DFT results

## TaSeS2 (space group No. 62)
r2SCAN meta-GGA results
Vzz at the Ta nucleus: -11.5 ×10²¹ V/m²
Ta-site field-gradient asymmetry parameter: 0.71
Ta quadrupolar coupling magnitude: 880 MHz
highest pure quadrupole resonance frequency of tantalum: 178 MHz
Vzz at the Se nucleus: 27.9 ×10²¹ V/m²
Se-site field-gradient asymmetry parameter: 0.20

## LaLuNi2Si4 (space group No. 38)
r2SCAN meta-GGA results
per-atom electron population of the occupied La(5d) states: 2.5
centre of gravity of the occupied La 5d states with respect to the Fermi energy: -2.96 eV
per-atom electron population of the occupied La(4f) states: 0.2
centre of gravity of the occupied La 4f states with respect to the Fermi energy: -1.99 eV
per-atom electron population of the occupied Lu(5d) states: 2.3
centre of gravity of the occupied Lu 5d states with respect to the Fermi energy: -3.15 eV

## Y6WBi2 (space group No. 189)
r2SCAN+rVV10 results
theoretical band gap including spin-orbit coupling: 0.00 eV

## Ba2Ni (space group No. 136)
r2SCAN meta-GGA results
Vzz at the Ba nucleus: 2.53 ×10²¹ V/m²
Ba-site field-gradient asymmetry parameter: 0.20
Ba quadrupolar coupling magnitude: 14.4 MHz
highest pure quadrupole resonance frequency of barium: 7.26 MHz
Vzz at the Ni nucleus: -1.06 ×10²¹ V/m²
Ni-site field-gradient asymmetry parameter: 0.55

## Hf2Co2Ga (space group No. 71)
r2SCAN meta-GGA results
DOS at EF: 0.57 per eV per atom

## Y3Au2Zn4 (space group No. 12)
r2SCAN meta-GGA results
shear modulus μ: 35.2 GPa
Young's modulus: 92.7 GPa
Poisson's ratio: 0.32
density: 8.37 g/cm³
hydrostatic bulk modulus: 78.4 GPa
universal anisotropy index A^U: 0.41

## MnScGaS4 (space group No. 62)
r2SCAN meta-GGA results
bulk modulus B: 71 GPa

## La4NbN5 (space group No. 79)
HSE06 hybrid DFT results
theoretical electronic band gap: 0.00 eV

## Ca5Ni3 (space group No. 140)
r2SCAN meta-GGA results
remark: metallic, and in good metals electrons carry most of the heat
B/G: 2.25
longitudinal speed of sound: 4.37 km s⁻¹
speed of sound (transverse waves): 2.31 km s⁻¹
Debye sound velocity vD: 2.58 km s⁻¹
Debye temperature: 264 K
κL,min: 0.59 W m-1 K-1

## GeSbS (space group No. 12)
r2SCAN+rVV10 results
C46: -1.8 GPa

## FeCoIr (space group No. 107)
r2SCAN meta-GGA results
Vzz at the Fe nucleus: 0.73 ×10²¹ V/m²
Fe-site field-gradient asymmetry parameter: 0.00
Vzz at the Co nucleus: 1.62 ×10²¹ V/m²
Co-site field-gradient asymmetry parameter: 0.00
Co quadrupolar coupling magnitude: 16.5 MHz
highest pure quadrupole resonance frequency of cobalt: 3.53 MHz

## NaYbCu2F8 (space group No. 97)
HSE06 hybrid DFT results
theoretical minimum direct energy gap: 5.50 eV

## Ba4SnF10 (space group No. 87)
r2SCAN meta-GGA results
me* in the ab plane: 1.4 m₀
electron effective mass along c: 1.2 m₀

## V3FeCo4 (space group No. 38)
r2SCAN meta-GGA results
magnetic moment per atom: 0.45 μ_B/atom

## Hg2UF6 (space group No. 162)
r2SCAN+rVV10 results
intensity reflection coefficient at 450 nm: 17 %
intensity reflection coefficient at 550 nm: 10 %
intensity reflection coefficient at 633 nm: 5 %
intensity reflection coefficient at 650 nm: 5 %

## Ni2AsTe2 (space group No. 194)
r2SCAN+rVV10 results
volume per atom: 19.9 Å^3/atom

## Ir4InSb12 (space group No. 204)
r2SCAN meta-GGA results
absorption cross section per unit volume of a small sphere in water from 400 to 700 nm: 6.0 μm²/μm³
absorption cross section per unit volume of a small sphere in water from 700 to 1350 nm: 1.7 μm²/μm³

## Cu2RhTeO6 (space group No. 2)
r2SCAN meta-GGA results
bandgap pressure coefficient αP: -0.4 meV/GPa
theoretical bandgap volume deformation potential αV: 0.05 eV
theoretical hydrostatic deformation potential of the lowest direct gap (dE/d ln V): 0.33 eV
d ln M/d ln V: -0.05
hydrostatic bulk modulus: 109 GPa

## In3Ga8Sn3 (space group No. 71)
r2SCAN meta-GGA results
DOS at the Fermi level (SOC included): 0.41 per eV per atom

## C12H11IN2S (space group No. 9)
r2SCAN+rVV10 results
C44: 2.2 GPa
C55: 7.4 GPa
C66: 7.0 GPa
C15: -1.7 GPa
C25: -2.2 GPa
C35: 0.8 GPa

## alpha-Ga4GeO8 (space group No. 12)
r2SCAN meta-GGA results
bulk modulus B: 176 GPa

## Cr3GaC (space group No. 63)
r2SCAN meta-GGA results
formation energy: -0.03 eV/atom

## CaCuGa4 (space group No. 63)
r2SCAN meta-GGA results
imaginary dielectric function ε2 (interband only) at 0.5 eV: 103
imaginary dielectric function ε2 (interband only) at 0.75 eV: 77
imaginary dielectric function ε2 (interband only) at 1 eV: 54
imaginary dielectric function ε2 (interband only) at 1.25 eV: 45
imaginary dielectric function ε2 (interband only) at 1.5 eV: 46
imaginary dielectric function ε2 (interband only) at 2 eV: 30

## K3LuAs2 (space group No. 72)
HSE06 hybrid DFT results
theoretical minimum direct energy gap: 1.51 eV
theoretical band gap including spin-orbit coupling: 1.50 eV

## Ba5AlRh2O11 (space group No. 62)
r2SCAN meta-GGA results
hole effective mass along b: 3.8 m₀
hole eff. mass (c direction): 5.1 m₀
a-axis hole effective mass: 6.0 m₀

## MgNi2O4 (space group No. 12)
r2SCAN+U results
bulk modulus B: 181 GPa

## SrSb3 (space group C2/m)
r2SCAN+rVV10 results
C46: 0.7 GPa

## SrRhZnSn2 (space group P4/nmm)
r2SCAN meta-GGA results
reflectance trough wavelength: 740 nm
reflectance at the dip: 54 %

## Ag2MgSiS4 (space group I-4)
r2SCAN meta-GGA results
C16: 0.5 GPa

## InS (space group No. 12)
r2SCAN+rVV10 results
bandgap pressure coefficient αP: -332 meV/GPa
theoretical bandgap volume deformation potential αV: 7.32 eV
theoretical hydrostatic deformation potential of the lowest direct gap (dE/d ln V): 2.44 eV
hydrostatic bulk modulus: 22.0 GPa

## Sn3GeS6 (space group No. 11), Mössbauer hyperfine parameters of 119Sn
r2SCAN+rVV10 results
site-averaged isomer shift δIS (CaSnO3 or SnO2 reference): 1.98 mm/s

## CaEuFeNbO6 (space group F-43m)
r2SCAN+U results
Ca 3d partial density of states at the Fermi level per eV per Ca atom: 0.001
Eu 5d partial density of states at the Fermi level per eV per Eu atom: 0.002
Eu 4f partial density of states at the Fermi level per eV per Eu atom: 1.31
Fe 3d partial density of states at the Fermi level per eV per Fe atom: 0.041
Nb 4d partial density of states at the Fermi level per eV per Nb atom: 0.019
O 2p partial density of states at the Fermi level per eV per O atom: 0.004